Calculated properties

NiSi2, loosely packed step along the [11-2] direction on the (111) facet, fluorite structure, unreconstructed, single-layer step
functional: LDA on rescaled PBEsol geometries
remark: the same calculation in r2SCAN+rVV10 missed its lab check
step formation energy β per unit length extrapolated to infinite terrace width from 3.8–13.3 Å wide terraces: 184.9 meV/Å